According to r2SCAN+rVV10, Cr adatom on a freestanding 1T-phase SnS₂ monolayer (remark: the adatom has sunk in, nearly as a split interstitial; not checked against measurements) has a binding energy of the free neutral atom to the sheet (positive if bound) of 3.24 eV. According to r2SCAN+rVV10, an adatom of Al on the S face on free-standing monolayer MoSSe (Janus 2H) (remark: depends on the cell's size; a carrier spreads over the cell; not checked against measurements) has a binding energy of the free neutral atom to the sheet (positive if bound) of 1.89 eV.